Simulation summary

Task: estimate the r2SCAN meta-GGA result for orthorhombic La3 Si2 (Immm).
Answer: magnetic moment per atom 0.2 μB per atom

Task: estimate the HSE06 hybrid DFT result for Au3Se5 (P1).
Answer: theoretical direct gap Eg^dir 0.70 eV, theoretical SOC-corrected band gap 0.28 eV and theoretical direct gap Eg,dir with spin-orbit coupling included 0.64 eV

Task: estimate the r2SCAN meta-GGA result for triclinic Al1 F9 Pb1 Yb2 (P-1).
Answer: magnitude of ms(Yb) with SOC 0.32 μB and total spin moment (SOC included) 0.53 μB per formula unit

Q: What does r²SCAN+U give for cubic Fe1 O6 Sb1 Sr2 (Fm-3m)?
A: The electron effective mass m* is 5.10 m_e.

Task: estimate the r²SCAN+rVV10 result for monoclinic P1 Te2 Y3 (C2/m).
Answer: mean ε2 over 800–2500 nm (interband only, no Drude term) 9.2

Task: estimate the r²SCAN shifted to the HSE06 gap result for MgSb2O2(PO4)2 (P1).
Answer: optical absorption edge at 1 μm⁻¹ (direct transitions only) 4.06 eV, theoretical absorption edge offset above Eg 0.16 eV, optical absorption edge at 10 μm⁻¹ (direct transitions only) 4.22 eV, direct-transition absorption coefficient α(589 nm) 0.00 per μm and ideal solar cell efficiency for a 0.5 μm thick absorber with direct absorption only 0.0 %

Q: What does r2SCAN meta-GGA give for monoclinic Co1 Cr1 (Cm)?
A: The volume is 12 Å³/atom.

Q: What does r2SCAN meta-GGA give for CaNi2SiP (I4mm)?
A: The modulus of rigidity is 72.6 GPa, the Young's modulus (Y) is 182 GPa, the Poisson's coefficient ν is 0.25, the mass density is 4.94 g cm⁻³, the bulk modulus of elasticity is 122 GPa and the universal anisotropic index is 0.28.

Q: What does r2SCAN meta-GGA give for tetragonal Nb5 Ni4 P4 (I4/m)?
A: The interband part of Im ε(ω) at a photon energy of 3 eV is 18 and the interband part of Im ε(ω) at a photon energy of 5 eV is 11.

Q: What does r2SCAN meta-GGA give for Y5Rh2Pt2 (Cmce)?
A: The yttrium 4d occupation number per atom is 1.9, the Y 4d-band center vs. EF (occupied states) is -2.52 eV, the rhodium 4d occupation number per atom is 8.5, the Rh 4d-band center vs. EF (occupied states) is -2.43 eV, the platinum 5d occupation number per atom is 9.0 and the Pt 5d-band center vs. EF (occupied states) is -3.55 eV.

Task: estimate the r2SCAN meta-GGA result for Ag2FeF6 (C2/m).
Answer: mean combined spin moment of each Fe atom and the polarization it induces 3.98 μB

Task: estimate the r²SCAN+rVV10 result for cubic Br6 Cs2 Ir1 Tl1 (Fm-3m).
Answer: average Bader volume of Cs 40.3 Å³, average Bader volume of Tl 27.3 Å³, average Bader volume of Ir 16.5 Å³ and average Bader volume of Br 36.1 Å³

Q: What does r2SCAN meta-GGA give for tetragonal Ni2 Pt5 Y2 Zn1 (P4/mbm)?
A: The resistivity × MFP, worst axis is 21.0 ×10⁻¹⁶ Ω m² and the spin polarisation of the current is 3 %.

Task: estimate the r2SCAN meta-GGA result for monoclinic Ag3 Pt5 (C2/m).
Answer: interband part of Im ε(ω) at a photon energy of 3 eV 10 and interband part of Im ε(ω) at a photon energy of 5 eV 5.0

Q: What does r²SCAN+U shifted to the HSE06 gap give for trigonal Mn1 O6 Pa1 Sc1 (P312)?
A: The optical absorption edge at 1 μm⁻¹ (direct transitions only) is 3.79 eV, the theoretical absorption edge offset above Eg is 0.17 eV, the optical absorption edge at 10 μm⁻¹ (direct transitions only) is 3.93 eV, the direct-transition absorption coefficient α(589 nm) is 0.00 per μm and the ideal solar cell efficiency for a 0.5 μm thick absorber with direct absorption only is 0.3 %.

Task: estimate the r2SCAN meta-GGA result for YTaSi (P4/nmm).
Answer: volume dependence of the magnetic moment, ∂ln m/∂ln V 0.46 and bulk modulus of elasticity 112 GPa

Q: What does r²SCAN+rVV10 give for monoclinic Cd1 Cu2 Ge1 S1 Te3 (Cm)?
A: The elastic stiffness C44 is 32.5 GPa, the elastic stiffness C55 is 32.1 GPa, the elastic stiffness C66 is 15.3 GPa, the elastic stiffness C15 is -1.6 GPa, the elastic stiffness C25 is 1.1 GPa and the elastic stiffness C35 is -1.2 GPa.

Task: estimate the r²SCAN+U result for monoclinic Bi2 F8 Fe1 (C2/m).
Answer: b-axis hole mass mh,b 13 m_e

Q: What does r²SCAN+rVV10 give for hexagonal Au1 Fr3 Po1 (P6_3/m)?
A: The volume is 50 Å³/atom.

Q: What does r²SCAN+U shifted to the HSE06 gap give for MnP3O9 (P-1)?
A: The refractive index (589 nm, 30° from c) is 1.64, the index of refraction at 589 nm along a principal axis tilted 27° from a is 1.67 and the RI at 589 nm (vibration direction 41° from b) is 1.77.

Task: estimate the r2SCAN meta-GGA result for orthorhombic Hf1 La2 Pt2 Sc1 (Ibam).
Answer: hafnium 5d occupation number per atom 2.9, Hf 5d-band center vs. EF (occupied states) -2.47 eV, platinum 5d occupation number per atom 8.8 and Pt 5d-band center vs. EF (occupied states) -3.85 eV

Q: What does r²SCAN+rVV10 give for tetragonal O2 Pt1 Rb5 Se1 (P4/mmm)?
A: The selenium 4p occupation number per atom is 5.3 and the centre of gravity of the occupied Se 4p states with respect to the top of the valence band is -1.92 eV.

Q: What does r2SCAN meta-GGA give for trigonal O6 Pu2 Th1 (P-3m1)?
A: The theoretical energy gap is 0.7 eV.

Q: What does r2SCAN meta-GGA give for Li3Sb (Fm-3m)?
A: The elastic stiffness C11 is 48.6 GPa, the elastic stiffness C12 is 26.1 GPa and the elastic stiffness C44 is 50.5 GPa.

Task: estimate the r2SCAN meta-GGA result for orthorhombic Co1 Fe5 V6 (Immm).
Answer: incompressibility 129 GPa

Task: estimate the r2SCAN meta-GGA result for orthorhombic B4 Ir5 La2 (Fmmm).
Answer: enthalpy of formation -0.8 eV atom⁻¹

Q: What does r²SCAN+rVV10 give for Cs2LiCrS4 (Fddd)?
A: The shortest Cr–S bond length is 2.12 Å, the shortest Li–S bond length is 2.36 Å and the shortest Cs–S bond length is 3.48 Å.

Q: What does r2SCAN meta-GGA give for TiRh5Ga4 (P4/mmm)?
A: The interband part of Im ε(ω) at a photon energy of 3 eV is 16 and the interband part of Im ε(ω) at a photon energy of 5 eV is 6.5.

Q: What does r2SCAN meta-GGA give for tetragonal Hf2 Pt2 Sr1 (I4/mmm)?
A: The average QTAIM charge of Sr is 1.35 e, the average QTAIM charge of Hf is 1.50 e and the average QTAIM charge of Pt is -2.18 e.

Task: estimate the r2SCAN meta-GGA result for trirutile-type Bi2MgO6.
Answer: effective hole mass parallel to the ab plane 1.6 m_e and m*h,∥c 2.1 m_e

Task: estimate the r2SCAN meta-GGA result for Ba4Cu3Au (Pmm2).
Answer: ε′(633 nm) -5.9 and imaginary permittivity ε″ at 633 nm 11

Task: estimate the r²SCAN+rVV10 result for trigonal Mg1 S16 Ti8 (P-3m1).
Answer: spectral position of the reflectivity minimum 410 nm and dip reflectivity R_dip 23 %